## amorphous InGaZnO4 (cooled at 270 K/ps), In atom (neighbours O at 2.16, 2.17, 2.19 and 2.28 Å; H at 1.76 Å; nearest metal Zn at 3.07 Å; 1.76 Å from the defect) at interstitial H (charge -1; as H on metal; nearest metals In at 1.8 Å, Zn at 2.1 Å, In at 2.8 Å, Ga at 3.1 Å and Zn at 3.3 Å)
LAK on r2SCAN geometries results
remark: such values missed their lab check, which had only other elements; a learned potential made the glass; usually not the lowest form at this charge; includes a lasting rearrangement of the glass
C_Q(¹¹⁵In): -348 MHz
EFG asymmetry parameter η: 0.68